Simulation summary

## W3MoS7Te in P3m1, Bi substituting for Te, 1 in 4
rVV10 results
substitutional energy: 1.18 eV

## FeAl3Si2 in Pbcn, Zn substituting for Fe, 1 in 4
DFT-PBEsol results
substitutional energy: 3.27 eV

## cubic Ni₂Sc₂O₇ in Fd3̄m, #227, Co on the Ni site (CoNi), on 1 of 8 sublattice sites
DFT-HSE06 results
substitutional energy: -0.55 eV

## trigonal InSiTe₃ in P3̄1m, #162, Cd on the In site (CdIn), on 1 of 6 sublattice sites
BEEF-vdW results
substitutional energy: 0.47 eV

## Hf2TiNbSi8 in Pm, Sc substituting for Hf (site 1 of 2), 1 in 4
DFT-PBEsol results
substitutional energy: -0.19 eV

## Ba2PtCuZn6 in R-3m, Li substituting for Zn, 1 in 18
SevenNet-0 (machine-learned potential) results
substitutional energy: 0.07 eV

## chalcopyrite silver aluminum selenide, Sc on the Al site (ScAl), on 1 of 10 sublattice sites
DFT-r2SCAN results
substitutional energy: -1.55 eV

## anti-CdI2-type Ti2O in P-3m1, F substituting for O, 1 in 9
DFT-PBEsol results
substitutional energy: 2.26 eV